Simulation summary

compound, space group, case, method, remark, result
Tl23HgP12O42, "P3, No. 143", -, r2SCAN, -, volume 17.0 A^3/atom
Ga8Co9Sb2(12-2) surface, "P-1, No. 2", -, r2SCAN, -, vacuum work function 4.54 eV
RbInMo8O16, P-1, -, HSE06, -, calculated VBM–CBM gap 1.02 eV
PtNi2V2, "Immm, No. 71", -, r2SCAN, -, bulk elastic modulus 201 GPa
Sn5Ni6Zr5, "I-4m2, No. 119", -, r2SCAN, -, theoretical density 8.01 g/cm3; decomposition energy ΔE_d (compound minus competing phases) 41 meV atom⁻¹; E_coh 5.21 eV atom⁻¹; DOS at E_F 0.28 per eV per atom
NbTeCl, "C2/m, No. 12", -, r²SCAN+D4, -, calculated VBM–CBM gap 0.00 eV
Ni2AgO4(110) surface, "P2/m, No. 10", -, r2SCAN, perhaps lowered by a distortion, surface energy γ 0.92 J m-2
PdTm5Ge2, "Cmcm, No. 63", -, r2SCAN, -, bulk elastic modulus 78 GPa
MoTa3S6, "P6322, No. 182", -, r²SCAN+D4, -, net magnetic moment μ 0.00 Bohr magnetons per atom
Ga2CdSiP4, "I-42m, No. 121", -, the Wannier-Mott model (on r²SCAN's masses and permittivity), by the Wannier-Mott model, calculated E_b of the optical-gap exciton 0.02 eV
Hf7Zn6N14, "P3, No. 143", -, r2SCAN, -, E_form -1.06 eV atom⁻¹
GaTl2Cl9, "C2221, No. 20", -, r²SCAN+rVV10, -, theoretical density 3.78 g/cm3; decomposition energy ΔE_d (compound minus competing phases) 21 meV atom⁻¹; E_coh 2.69 eV atom⁻¹
BiIn3AuNa, "Cmcm, No. 63", -, r2SCAN, -, shear modulus μ 8 GPa; Young modulus 23 GPa
BaPt2Au3, P6/mmm, (30-31) surface, r2SCAN, -, surface energy γ 1.03 J m-2
ZnNi2Si(110) surface, "Fm-3m, No. 225", slab: large, r2SCAN, -, DFT-r2SCAN adsorption energy of atomic hydrogen -0.51 eV
Ba24Zr2TaMoO32, P4/mmm, -, r2SCAN, -, shear modulus μ 40 GPa; Young modulus 103 GPa